Computed values

Sr2MoMnO6 in P4/mmm by PET-OMat-S (machine-learned potential) → lowest Γ-point phonon frequency excluding acoustic modes (imaginary reported as negative) 75.55 1/cm